1. KNaCe2Se4 in P2/m: r2SCAN+rVV10 number of electrons in occupied 3p states per K atom 6.0, normalized first moment of the occupied K 3p projected density of states about the VBM -14.16 eV, number of electrons in occupied 5d states per Ce atom 1.7, number of electrons in occupied 4f states per Ce atom 1.2, normalized first moment of the occupied Ce 4f projected density of states about the VBM -0.35 eV, number of electrons in occupied 4p states per Se atom 4.8
2. Rb3CeP2S8 in P21: r2SCAN+rVV10 number of electrons in occupied 3p states per S atom 4.7, normalized first moment of the occupied S 3p projected density of states about the VBM -3.17 eV